Computed values

crystal & case & theory & remark & result \\
\hline
a-Si3N4 with an areal density of 4.3 per nm² for NH2 and 4.3 per nm² for NH & Mo(CO)6 adsorbed on a full inhibitor layer of trichloro(propyl)silane (bound by Si(nPr)Cl3 + H* → SiC3H7Cl2* + HCl; 2.6 per nm²), 1.16 nm² periodic slab model & transition-state theory on rev-vdW-DF2//r²SCAN+rVV10 & not checked against measurements; one patch of a glass that a learned potential made; the slab has a lower form; with estimated vibrations & Arrhenius activation energy of molecular desorption (250 °C) 0.41 eV; log10 of the rate constant of molecular desorption in s⁻¹ (150 °C) 11.5; log10 of the rate constant of molecular desorption in s⁻¹ (250 °C) 12.4; log10 of the rate constant of molecular desorption in s⁻¹ (350 °C) 13.1 \\
a-SiO2 (4.1 OH/nm²) & bis(ethylcyclopentadienyl)ruthenium adsorbed on a full inhibitor layer of butyltrihydroxysilane (bound by Si(nBu)(OH)3 + H* → SiC4H11O2* + H2O; 2.8 per nm²), less one molecule per cell,, 1.45 nm² periodic slab model & transition-state theory on r²SCAN+rVV10 & not checked against measurements; one patch of a glass that a learned potential made; the slab has a lower form; with estimated vibrations & Arrhenius activation energy of molecular desorption (250 °C) 0.93 eV; log10 of the prefactor of molecular desorption in s⁻¹ (250 °C) 18.2; log10 of the rate constant of molecular desorption in s⁻¹ (150 °C) 7.2; log10 of the rate constant of molecular desorption in s⁻¹ (250 °C) 9.3; log10 of the rate constant of molecular desorption in s⁻¹ (350 °C) 10.7 \\
a-HfO2 (6.7 OH/nm²) & tetrakis(dimethylamido)hafnium adsorbed on a full inhibitor layer of 3-hexyne (bound by hexyne + H* → C6H11*; 2.5 per nm²), less one molecule per cell,, 1.19 nm² periodic slab model & transition-state theory on optB88-vdW//r²SCAN+rVV10 & not checked against measurements; one patch of a glass that a learned potential made; with estimated vibrations & Arrhenius activation energy of molecular desorption (250 °C) 1.20 eV; log10 of the rate constant of molecular desorption in s⁻¹ (150 °C) 4.8; log10 of the rate constant of molecular desorption in s⁻¹ (250 °C) 7.5; log10 of the rate constant of molecular desorption in s⁻¹ (350 °C) 9.4 \\
W(110) (clean surface) & (diisopropylamino)silane adsorbed on a full inhibitor layer of (dimethylamino)trimethylsilane (bound by SiMe3(NMe2) → SiC5H14N* + ½ H2; 2.0 per nm²), 1.48 nm² periodic slab model & transition-state theory on rev-vdW-DF2//r²SCAN+rVV10 & not checked against measurements; the inhibitors move aside, over an unknown barrier; with estimated vibrations & Arrhenius activation energy of molecular desorption (250 °C) 0.90 eV; log10 of the rate constant of molecular desorption in s⁻¹ (150 °C) 8.0; log10 of the rate constant of molecular desorption in s⁻¹ (250 °C) 10.1; log10 of the rate constant of molecular desorption in s⁻¹ (350 °C) 11.5 \\
bare Mo(110) & bis(ethylcyclopentadienyl)ruthenium adsorbed on a full inhibitor layer of (dimethylamino)trimethylsilane (bound by SiMe3(NMe2) → SiC5H14N* + ½ H2; 2.0 per nm²), 1.54 nm² cell & transition-state theory on rev-vdW-DF2//r²SCAN+rVV10 & not checked against measurements; the adsorbed precursor has a lower state, perhaps behind a barrier; with estimated vibrations & Arrhenius activation energy of molecular desorption (250 °C) 0.55 eV; log10 of the rate constant of molecular desorption in s⁻¹ (150 °C) 11.6; log10 of the rate constant of molecular desorption in s⁻¹ (250 °C) 12.9 \\
TiN(100) (clean surface) & MoO2Cl2 adsorbed on a full inhibitor layer of pyridine (bound by pyridine → C5H4N* + ½ H2; 4.5 per nm²), 1.78 nm² periodic slab model & transition-state theory on optB88-vdW//r²SCAN+rVV10 & not checked against measurements; the adsorbed precursor is ionized, so this holds only at about one per cell; with estimated vibrations & Arrhenius activation energy of molecular desorption (400 °C) 1.00 eV; log10 of the rate constant of molecular desorption in s⁻¹ (250 °C) 6.7; log10 of the rate constant of molecular desorption in s⁻¹ (400 °C) 8.9; log10 of the rate constant of molecular desorption in s⁻¹ (550 °C) 10.3 \\
Ru(0001) (clean surface) & tricarbonyl(trimethylenemethane)ruthenium adsorbed on a full inhibitor layer of isopropanol (bound by iPrOH → C3H7O* + ½ H2; 3.8 per nm²), less one molecule per cell,, 1.57 nm² periodic slab model & transition-state theory on optB88-vdW//r²SCAN+rVV10 & not checked against measurements; the inhibitors move aside, over an unknown barrier; with estimated vibrations & Arrhenius activation energy of molecular desorption (250 °C) 2.51 eV; log10 of the rate constant of molecular desorption in s⁻¹ (150 °C) -11.7; log10 of the rate constant of molecular desorption in s⁻¹ (250 °C) -6.0; log10 of the rate constant of molecular desorption in s⁻¹ (350 °C) -2.1 \\
amorphous Al2O3 with 7.2 OH per nm² & MoOCl4 adsorbed on a full inhibitor layer of aniline (bound by aniline + OH* → C6H6N* + H2O; 4.5 per nm²), 1.11 nm² cell & transition-state theory on HSE06-D3(BJ)//r²SCAN+rVV10 & not checked against measurements; its electronic state is in doubt; one patch of a glass that a learned potential made; the adsorbed precursor is ionized, so this holds only at about one per cell; the slab has a lower form; with estimated vibrations & Arrhenius activation energy of molecular desorption (400 °C) 0.60 eV; log10 of the rate constant of molecular desorption in s⁻¹ (250 °C) 10.5; log10 of the rate constant of molecular desorption in s⁻¹ (400 °C) 11.8; log10 of the rate constant of molecular desorption in s⁻¹ (550 °C) 12.6 \\